Simulation summary

[r2SCAN] Ba3In2TeO9 [Immm]: calculated VBM–CBM gap = 1.12 eV
[HSE06] HfMgN2 [Pnma]: calculated VBM–CBM gap = 2.64 eV
[HSE06] BaZnAsF [P4/nmm]: calculated VBM–CBM gap = 1.01 eV
[HSE06] NaGdCu2F8 [I422]: calculated VBM–CBM gap = 5.26 eV
[r2SCAN] LaRh4O8 [C2/m]: calculated VBM–CBM gap = 0.00 eV
[HSE06] RhTl2LiBr6 [P-3m1]: calculated VBM–CBM gap = 2.63 eV
[HSE06] BiTlRa [P3m1]: calculated VBM–CBM gap = 0.87 eV
[HSE06] VRbP2S7 [C2]: calculated VBM–CBM gap = 2.43 eV
[r2SCAN] Hf4CNS2 [P-3m1]: calculated VBM–CBM gap = 0.00 eV
[HSE06] SrHAt [P4/nmm]: calculated VBM–CBM gap = 3.64 eV
[HSE06] CoLaF5 [C2/c]: calculated VBM–CBM gap = 5.14 eV
[HSE06] Ti4AlN3 [P6_3/mmc]: calculated VBM–CBM gap = 0.00 eV; vs experiment: band gap = 0 eV (a metal, no gap)
[r²SCAN+U] NiBa3Sb2O9 [P-3m1]: calculated VBM–CBM gap = 1.27 eV
[HSE06] C2H12Br4HgN2O [P2_1/m]: calculated VBM–CBM gap = 3.57 eV
[HSE06] TlF3 [Im-3]: calculated VBM–CBM gap = 3.29 eV
[r²SCAN+rVV10] Cs3AsTe3 [C2/m]: calculated VBM–CBM gap = 1.46 eV
[r2SCAN] Ir4RhW [Cmmm]: calculated VBM–CBM gap = 0.00 eV
[HSE06] Pr2SbO5F [P2_1/c] (remark: 4f levels left out): calculated VBM–CBM gap = 5.59 eV
[HSE06] C7H7IO2 [P21]: calculated VBM–CBM gap = 3.38 eV
[r2SCAN] Sr2Rh4Sn3 [Cmce]: calculated VBM–CBM gap = 0.00 eV
[HSE06] SnPdMg2 [P6_3/mmc]: calculated VBM–CBM gap = 0.00 eV
[HSE06] TaAgO3 [R3c]: calculated VBM–CBM gap = 3.45 eV
[r2SCAN] Zn11Ni2 [I-43m]: calculated VBM–CBM gap = 0.00 eV
[HSE06] Sr3GeSe4 [Pmm2]: calculated VBM–CBM gap = 1.71 eV